DFT results

## tetragonal GeSi5N8 [I-4, #82], neutral V_{Si} (site 1 of 2), 28-atom cell, from the pure elements
LDA results
remark: doubtful: it includes the strain energy of another functional's geometry
defect formation energy: 11.31 eV

## trigonal Mg2AsI [P3m1, #156], (11-20) slab, 4.1 Å film
HSE06@PBE results
electron affinity: 3.40 eV

## tetragonal RuIrZnSn [P4mm, #99], (110) slab, 8.8 Å film
PBEsol results
density of states within about 0.2 eV of the Fermi level: 0.830 states/eV per atom

## monoclinic Bi2Br3I3 [Cm, #8], two-dimensional crystal, 1 layer
PBE0@PBE results
remark: doubtful
electron affinity: 3.41 eV

## hexagonal Mn3Co3AsP2 [P-62m, #189]
r2SCAN results
density of states within about 0.4 eV of the Fermi level: 0.428 states/eV per atom
spin polarisation near the Fermi level: -23.30 %
largest spin moment on one atom: 3.334 μB

## trigonal Li2F [P-3m1, #164], (11-20) slab, 5.8 Å film
r2SCAN results
work function: 2.54 eV

## Li3InGa, (11-20)-oriented slab, about 9 Å thick, with Hg for the outermost In
RPBE results
work function: 3.56 eV

## tetragonal NaAlSi [P4/nmm, #129], Mg_{Na}, 25% Mg
r2SCAN results
lattice constant a: 4.119 Å
lattice constant c: 6.995 Å
mean distance from the doped site to its 13 nearest neighbours: 3.248 Å
change in volume per atom: -3.796 %

## rhombohedral CoPd [R-3m, #166], (11-20) slab, 6.7 Å film
MACE-MPA-0 (machine-learned potential) results
surface energy: 1.66 J/m²

## trigonal Ti3Co3Ge2Si [P3, #143], neutral V_{Ge} (next to 6 Co and 3 Ti), 27-atom cell, from the pure elements
rev-vdW-DF2 results
remark: doubtful: it includes the strain energy of another functional's geometry
defect formation energy: 1.97 eV

## monoclinic GaAlS3 [Cc, #9]
PET-MAD-S 1.6 (machine-learned potential) results
bulk modulus: 37 GPa

## trigonal Ga2SeS [P-3m1, #164]
PBE+D3(BJ) results
volume: 23.0 Å³ per atom